Calculated properties

the reactant complex of the gas-phase abstraction SiH(N(CH3)2)3 + Br → Si(N(CH3)2)3 + HBr, doublet; ωB97M-V//ωB97X-D3(BJ) (remark: not checked against measurements); enthalpy minus the summed enthalpies of the isolated reactants, all at 298 K: -49.9 kJ/mol
gas-phase WO2Cl2 + Al(C2H5)3 ligand-exchange product complex before dissociation into WO2(C2H5)Cl and Al(C2H5)2Cl, singlet state; PBE0-D3(BJ)//ωB97X-D3(BJ) (remark: not checked against measurements); enthalpy minus the summed enthalpies of the isolated reactants, all at 298 K: -189.7 kJ/mol
product complex (PC) for the abstraction SiH2I2(g) + NH2(g) → SiHI2(g) + NH3(g), calculated as a doublet; r²SCAN-D4//ωB97X-D3(BJ) (remark: not checked against measurements); enthalpy minus the summed enthalpies of the isolated reactants, all at 298 K: -117.5 kJ/mol
entrance-channel complex of the gas-phase ScBr3 + CH3CH2OH → Sc(CH3CH2O)Br2 + HBr protolysis, singlet state; ωB97M-V//ωB97X-D3(BJ) (remark: not checked against measurements); enthalpy minus the summed enthalpies of the isolated reactants, all at 298 K: -148.7 kJ/mol
the product complex of the gas-phase reaction Hf(CH3)2Cp2 + Si(OH)3(Si(OH)3) → Hf(Si(OH)3)(CH3)Cp2 + Si(OH)3(CH3), singlet; second reactant: a molecular model of an oxygen vacancy, which is an Si-Si bond; surface modeled: silica; PBE0-D3(BJ)//ωB97X-D3(BJ) (remark: not checked against measurements); enthalpy minus the summed enthalpies of the isolated reactants, all at 298 K: -104.0 kJ/mol
post-reaction complex of the gas-phase protolysis WBr4F + HF → WBr3F2 + HBr, calculated as a doublet; r²SCAN-D4//ωB97X-D3(BJ) (remark: not checked against measurements; strong spin-orbit coupling is left out); enthalpy minus the summed enthalpies of the isolated reactants, all at 298 K: -56.0 kJ/mol
the reactant complex of the gas-phase oxygen transfer CoCl2 + N2O → CoOCl2 + N2, quartet; PBE0-D3(BJ)//ωB97X-D3(BJ) (remark: not checked against measurements); enthalpy minus the summed enthalpies of the isolated reactants, all at 298 K: -24.5 kJ/mol
reactant complex of the gas-phase ligand exchange NbH3Cp2 + Zn(C2H5)2 → NbH2(C2H5)Cp2 + ZnH(C2H5), singlet state; r²SCAN-D4//ωB97X-D3(BJ) (remark: not checked against measurements); enthalpy minus the summed enthalpies of the isolated reactants, all at 298 K: -47.2 kJ/mol